[HSE06] Si dangling bond (backed by two Si and one O) with As in place of the Si near the interface of SiO2 on Si0.75Ge0.25(001) strained to Si, 0.8 Å into the Si0.75Ge0.25 from interface 2 (remark: one site in one model; this method missed its lab check): A_iso(75As) of the atom with the highest spin population, q = -1 = 43.2 MHz
[HSE06] regular As–As bond with 2 extra F near the interface of As-terminated In0.5Ga0.5As(001) capped by Al2O3, 1.2 Å into the In0.5Ga0.5As from interface 2, the lower As-terminated (001) face of In0.5Ga0.5As against Al2O3 (remark: one site in one model; the passivant doesn't stay bonded at the defect; this method missed its lab check): A_iso(75As) of the atom with the highest spin population, q = -1 = 47.9 MHz